At the HSE06 level, LaNb3O9 (Pna21) shows a calculated energy gap of 3.67 eV. In experiments on LaNb3O9 (perovskite), the band gap is 3.22 eV.

At the HSE06+D3 level, triclinic Sn6Al2Hg3I16Cl8 (P-1) shows a calculated energy gap of 2.53 eV.

At the r2SCAN+rVV10 level, hexagonal Sn6Mg2Na4B9N9Se10S6 (P-6m2) shows a calculated energy gap of 0.93 eV.

At the HSE06 level, trigonal RhZn3TlSe5 (P3m1) shows a calculated energy gap of 1.59 eV.

At the r2SCAN+rVV10 level, GeSiS3 (Pc) shows a calculated energy gap of 1.74 eV.

According to HSE06, Cu4Al4Si7Se18 (C2) has a calculated energy gap of 1.98 eV.

At the DD-r2SCANH with spin-orbit coupling level, monoclinic Al2ZnSiN4 (Cm) shows a calculated energy gap of 5.95 eV.

According to HSE06, tetragonal AlTlAs2 (I-42d) has a calculated energy gap of 0.65 eV.

At the HSE06 level, monoclinic AgKTeS3 (P21/c) shows a calculated energy gap of 2.73 eV. As measured, AgKTeS3 (β) has a band gap of 2.4 eV.

At the HSE06 level, orthorhombic AlZn2AgO4 (Pmn21) shows a calculated energy gap of 2.34 eV.

According to r2SCAN, monoclinic Bi25RhMg24Li2Na26 (P2) has a calculated energy gap of 0.00 eV.

According to r2SCAN, triclinic TaGa4Zn8Sb3N16 (P1) has a calculated energy gap of 1.47 eV.